Simulation summary

Compound & Case & Theory & Remark & E(top layer) − E(layer 6) [eV] & Segregation energy from the 6th to the 2nd atomic layer, negative if favorable [eV] & 6th-to-3rd-layer segregation energy, negative when segregation is favoured [eV] & E(layer 4) − E(layer 6) [eV] \\
\hline
clean AlAs (110) facet & neutral Sn atom on Al's site, 1.36 nm² surface cell & HSE06-D3(BJ)//r2SCAN+rVV10 & r2SCAN+rVV10 missed its lab check; its electronic state is in doubt & -1.14 & -0.41 & -0.33 & -0.25 \\